1. LaYAl2O6 [R32], +0.8% biaxial strain in the (0001) plane: DFT-PBEsol strain normal to the (0001) plane -0.395 %
2. TiS2 [P-3m1], -1.2% biaxial strain in the (0001) plane: PBE+D3(BJ) strain normal to the (0001) plane 0.512 %
3. HfSiC2 [P3m1], (0001)-plane biaxial strain: +1.5%: DFT-PBE strain normal to the (0001) plane -0.772 %
4. KSn4P3O12 [R3c], (0001)-plane biaxial strain: +1.2%: DFT-PBE strain normal to the (0001) plane -0.467 %
5. 18R-ZnS, (0001)-plane biaxial strain: +1.5%: DFT-PBE strain normal to the (0001) plane -0.859 %
6. hcp Cu [P6_3/mmc], (0001)-plane biaxial strain: -1%: DFT-PBEsol strain normal to the (0001) plane 0.655 %
7. YSc2InN4 [R3m], (0001)-plane biaxial strain: +1.5%: DFT-PBE strain normal to the (0001) plane -0.747 %
8. MgLu4Pd2Zn [R-3m], (0001)-plane biaxial strain: +1.2%: DFT-PBE strain normal to the (0001) plane -0.974 %
9. Mo2S3Te [P-6m2], (0001)-plane biaxial strain: -1%: PBE+D3(BJ) strain normal to the (0001) plane 0.448 %
10. LaIr3 [R-3m], -1.6% biaxial strain in the (0001) plane: DFT-PBEsol strain normal to the (0001) plane 1.198 %
11. Hf2Ta3C5 [R-3m], +2% biaxial strain in the (0001) plane: DFT-PBEsol strain normal to the (0001) plane -1.233 %
12. nitratine (NaNO3) [R-3c], (0001)-plane biaxial strain: -1.2%: DFT-PBEsol strain normal to the (0001) plane 1.476 %